Computed values

| formula | space group | functional | plasma frequency [eV] | root-mean-square Fermi velocity [×10⁵ m/s] | figure of merit ρ_0λ [×10⁻¹⁶ Ω m²] | lowest Drude plasma frequency [eV] | maximum plasma frequency [eV] | ρλ product along the best axis [×10⁻¹⁶ Ω m²] |
|---|---|---|---|---|---|---|---|---|
| Ca2PdSi3 | P6/mmm | r²SCAN | 3.26 | 5.95 | 29.0 | 2.89 | 3.88 | 19.1 |
| TiIr₄Zn₂Ge | P4/mmm, No. 123 | r²SCAN | 3.47 | 4.92 | 22.6 | 2.80 | 4.53 | 12.6 |